PBEsol predicts that F randomly substituted for Cu in Cu-Al compound CuAl [No. 12] (c = 6.0/100 per lattice site, or 12% relative to Cu sites only) (remark: many defects may have changed form on relaxing) has a shortest F–F distance of 2.30 angstrom, a closest F···Cu contact of 2.48 angstrom, a closest F···Al contact of 1.78 angstrom, a shortest Cu–Cu distance of 2.42 angstrom, a closest Cu···Al contact of 2.34 angstrom and a shortest Al–Al distance of 2.63 angstrom.

HSE06-D3(BJ)//r2SCAN+rVV10 predicts that the etch step (*CH2)2(*O)SiF + HF(g) + H2O(g) → (*CH2)2SiF2 + *OH + H2O(g) (HF breaking the Si-O back bond, with H2O as the proton's relay; CH2 in place of two of the site's O neighbours) on SiO2(101) surface in the α-cristobalite phase with a silanol number of 4.9 OH/nm² (single silanols) (1.63 nm² supercell) (remark: r2SCAN+rVV10 missed its lab check on barriers; a higher saddle may lie on the way; a lower path may exist; the saddle covers only a later part of the step) has an energy barrier from the adsorbed reactants to the transition state of 2.48 eV and a relative TS energy (separated reactants = 0) of 1.16 eV.

harmonic transition-state theory on r2SCAN+rVV10//rev-vdW-DF2 predicts that the reaction Si2Cl6* → 2 SiCl3* on Si-terminated NbSi2(10-12) precovered with 5.2 Br per nm² (1.53 nm² cell) (remark: the same calculation in rev-vdW-DF2 missed its lab check on clean surfaces' barriers; the barrier may be too low, as DFT didn't follow the whole path; may be too fast, as any rise to the separated fragments isn't counted) has a log10(reaction probability per collision from the gas) at 300 °C, site blocking by the layer ignored of -13.7.

r²SCAN predicts that an In atom (neighbours O at 2.09, 2.12, 2.18 and 2.21 Å; H at 1.81 Å; nearest metal Ga at 3.20 Å; 1.81 Å from the defect) at an O vacancy holding two H (charge 0; as two H on metals; the missing O was bonded to 2 In and 2 Ga; nearest metals In at 1.9 Å, Ga at 2.1 Å, In at 2.1 Å, Ga at 2.9 Å and Ga at 3.4 Å) in amorphous In-Ga oxide (In:Ga = 2:1) (remark: such values missed their lab check, which had only other elements; a learned potential made the glass; includes a lasting rearrangement of the glass) has a ¹¹⁵In quadrupolar coupling constant C_Q of -166 MHz and a η (EFG) of 0.54.

HSE06 predicts that a boron-on-silicon substitution in sinoite (disilicon dinitride oxide) (total spin moment of 2 μB in the +1 charge state and 1 μB in the 0 charge state) (remark: the carrier changes its orbital on the way; such barriers missed their lab check, and real ones can be far lower) has a classical barrier for hole capture at charge state 0 (configuration-coordinate diagram) of 0.12 eV.

HSE06 on r2SCAN geometries predicts that a Ga atom (bonded to 4 O; 3.80 Å from the defect) (the lower in coupling of 2 such) at an O vacancy with one H 3.9 Å away (charge -1; as H on metal; the missing O was bonded to 4 Zn; the metals nearest to the vacant site are Zn at 1.6 Å, Zn at 1.8 Å, Zn at 1.9 Å, Zn at 2.1 Å and Zn at 2.9 Å) in amorphous Ga-Zn oxide (Ga:Zn = 1:2) (remark: such values missed their lab check; a learned potential made the glass; it may ionize in a larger cell; metals trap two of the electrons, and in HSE06 such forms are almost never as stable as charge +1) has a C_Q(⁷¹Ga) of -11.8 MHz.

PBEsol on HSE06 geometries gives the complex formed by a carbon-on-oxygen substitution and a silicon-on-aluminum substitution in corundum (aluminium oxide) (charge 0, spin 1/2, about C1 symmetry, nucleus: Al with 5 O at 1.87 to 2.05 Å and 1 C at 2.04 Å, 2.04 Å from the atom with the most spin) (remark: the isotropic part lacks core polarization) a ²⁷Al isotropic hyperfine coupling constant of 67.0 MHz and a ²⁷Al dipolar hyperfine coupling b (A∥ = a_iso + 2b) of 6.92 MHz.

RPBE//rev-vdW-DF2 predicts that SiH3SiH2SiH2 adsorbed on Ni/Si-terminated NiSi(111) precovered with 1.9 (EtCp) per nm² (1.54 nm² cell) (remark: the same calculation in rev-vdW-DF2 missed its lab check on clean surfaces) has a reaction energy of formation from gaseous SiH4 and gaseous H2 of 0.09 eV.

DD-r2SCAN predicts that Sc on Hf's site next to W on Hf's site in monoclinic HfO2 [P21/c] (in its lowest form at each charge) (remark: not checked against measurements) has a relaxation volume at charge +1, Fermi level at the top of the valence band of -6.5 Å3, a V_rel (q = +1, EF = CBM) of -5.2 Å3, a dE_f/dε_∥ ((001) biaxial strain, tension positive, charge state +1, EF = E_VBM) of 129 meV/% and a strain derivative of the defect formation energy under uniaxial tension along [100], charge state +1, Fermi level at the VBM of 72 meV/%.

TASK on r2SCAN+rVV10 geometries gives 2H-MoTe2 (P63/mmc) with Re on 12.5% of the Mo sites (1.6×10²¹ cm⁻³) (bulk layered crystal, periodic array of neutral dopants, at the undoped r2SCAN+rVV10 lattice, site symmetry mm2, no spin-orbit coupling) (remark: not checked against measurements; another form is close in energy, and other methods may prefer it) a computed center of gravity of the majority-spin in-gap impurity band relative to the valence-band maximum of 0.58 eV, a computed onset of the in-gap majority-spin impurity band (VBM set to zero) of 0.31 eV, a computed upper edge of the majority-spin impurity band in the gap, measured from the valence band maximum of 0.70 eV, an electron occupancy of the in-gap impurity band in the majority-spin channel of 100 %, a fraction of the majority-spin in-gap impurity band localized on Re of 29 % and a fraction of the majority-spin in-gap impurity band localized on the nearest neighbors of Re of 13 %.

r2SCAN+rVV10 predicts that an unsupported (001) nanosheet comprising 6 cationic layers of m-ZrO2 (P21/c) (2×1 cell with bare faces: 1 La substituted for Zr, 1 H_i, 54 Å² cell, dopant layer = 2nd cation layer from the surface) (remark: not checked against measurements) has a dopant solution energy (H2O and hexagonal La2O3 consumed, monoclinic ZrO2 formed) of -0.760 eV per La and a vacuum-level step change ΔΔE_vac (doped minus undoped, dopant side minus opposite side) of -0.31 eV.

BEEF-vdW on rev-vdW-DF2 geometries gives an ordered monolayer of the amine C4H11N (R-NH2 → RNH2*, R = butyl) on bare WC(0001), ending in W (molecules packed at 4.55 per nm², 1 to a cell) (remark: this kind of calculation missed its lab check; such changes were mostly too negative) a change in work function after coating (Δφ) of -2.71 eV.

r²SCAN gives Si on In's site next to a vacancy of P in zinc-blende InP [F-43m] (charge 0, Cs symmetry, local vibrational mode: the 3rd highest of 6) (remark: may lie within the host's longitudinal optical band) a ν_harm of 349 1/cm, a harmonic wavenumber for a supercell of 64 lattice sites with single-k-point sampling of 348 1/cm and a harmonic frequency with the defect's ²⁸Si replaced by ³⁰Si of 346 1/cm.

HSE06 predicts that N_O near the a-SiO2/a-InGaZnO4 interface (model 2) (within non-crystalline InGaZnO4, 6.4 Å from interface no. 1) (remark: one site in one model; shallow levels aren't counted; includes a wider rearrangement of the stack; a more oxidized form may be more stable) has an energetically favored charge state with the Fermi level at the top of the valence band of amorphous InGaZnO4 of 5 e.

r²SCAN predicts that diffusion of the interstitial C along the coincidence interface of NiAl(110) with O-terminated α-quartz SiO2(0001) (15:8 heterointerface supercell, azimuthal angle 30°, misfit strain of 2.9% and 0.8% accommodated in SiO2) (remark: this method missed its lab check; an idealized interface; some host atoms leave their sites in the lowest form) has a migration energy along [001] of 1.51 eV, a migration energy along [1-10] of 1.51 eV, a migration barrier along the easiest direction, referenced to bulk of 1.08 eV and a migration barrier in the easiest direction minus the bulk's, plus the segregation energy of -1.37 eV.

HSE06 predicts that the complex formed by a gallium-on-silicon substitution and a vanadium-on-silicon substitution in 4H-carborundum [No. 186] (4H polytype, charge -1, spin 1/2, on the hexagonal site of Si and the quasi-cubic site of Si, about Cs symmetry, nucleus: V with 4 C at 1.92 to 1.98 Å, part of the defect and with the most spin) (remark: not checked against measurements) has a quadrupole coupling constant e²qQ/h for ⁵¹V of -5.61 MHz and a quadrupole asymmetry parameter of 0.30.

rev-vdW-DF2 predicts that In in place of one Si atom 5.0 Å below the Si/Ti-terminated TiSi(210) surface (axes b < c < a) has an In z-coordinate relative to the top atoms of the clean slab (positive towards vacuum) of -4.95 angstrom, an In offset from the lattice site of 0.14 angstrom, a d_min(In–Si) of 2.55 angstrom, a d_min(In–Ti) of 2.62 angstrom, an atoms-in-molecules (AIM) charge of indium of -0.75 e and a maximum relaxation distance of any host atom of 0.21 angstrom.

LAK on r2SCAN geometries predicts that an O atom (of a hydroxyl; neighbours In at 2.21 Å (which has 5 O), In at 2.39 Å (5 O), In at 2.41 Å (5 O); H at 0.968 Å; 0.97 Å from the defect) at interstitial H (charge -1; as a hydroxyl; nearest metals In at 2.6 Å, In at 2.7 Å, In at 2.7 Å, In at 2.7 Å and In at 2.7 Å) in amorphous In-Ga-Zn-O (In:Ga:Zn = 4:1:1) (remark: such values missed their lab check; a learned potential made the glass; the structure isn't a minimum in HSE06; it may ionize in a larger cell; metals trap two of the electrons, and in HSE06 such forms are almost never as stable as charge +1) has a ¹⁷O quadrupole coupling C_Q (eQV_zz/h) of -7.24 MHz and a η (EFG) of 0.49.

RPBE at r2SCAN's lattice gives the complex formed by substitutional oxygen and substitutional tin in carbon [No. 227] (C1-symmetric defect with net charge -1) a bond length r(O–C) in the defect centre of 1.302 angstrom.

r2SCAN+rVV10 with HSE06 band edges predicts that Mg on Sb's site in stibnite Sb2S3 [Pnma] (on the 4c site with 6 S neighbours at a mean 2.84 Å) (remark: this method missed its lab check) has a (+1/−1) thermodynamic transition level above the valence band edge of 0.49 eV and a (+1/−1) thermodynamic transition level below the conduction band edge of 1.33 eV.

r²SCAN predicts that Ru at the Σ9 (114)[1-10] symmetric tilt grain boundary in fcc Rh (substituting for Rh, 0.82 solute atoms per nm²) has a shortest Ru-Rh contact of 2.54 angstrom, a q_Bader(Ru solute) of 0.24 e and an additional expansion perpendicular to the boundary plane vs. the clean boundary of 0.00 angstrom.

RPBE//r2SCAN+rVV10 gives the reaction CH3(g) + H* → CH4(g) (abstraction by a radical) at a surface Ge atom next to Ge on (2×1) phase of H-capped Si(001) (2.36 nm² surface cell) (remark: not checked against measurements) an adsorption energy prior to reaction (negative values indicate binding) of 0.12 eV, a net energy change from isolated reactants to isolated products of -1.63 eV, a ΔE (separated reactants → adsorbed products, before desorption) of -1.54 eV and an E_des of the gas-phase product of -0.09 eV.

r2SCAN with semicore states gives an O atom (bonded to 1 Ga and 3 Zn at 1.88 to 2.11 Å) in amorphous In-Ga-Zn-O (In:Ga:Zn = 1:2:1) (quenched structure 6, no defects) (remark: such values missed their lab check; a learned potential made the glass) a ¹⁷O quadrupole coupling C_Q (eQV_zz/h) of 4.89 MHz.

HSE06-D3(BJ)//r2SCAN+rVV10 gives the etch step (*Ge)2(*GeH)Ge• + PF5(g) → (*Ge)2(*GeH)GeF + PF4(g) (the dangling bond taking F from PF5) on germanium (100) surface in the 2×1 reconstruction with one hydrogen atom at each end of every dimer (1.28 nm² supercell) (remark: not checked against measurements; other bonds change too) a net energy change from isolated reactants to isolated products of 0.76 eV, an energy of the adsorbed products relative to the separated reactants of 0.01 eV and a desorption energy E_des of the volatile product of 0.74 eV.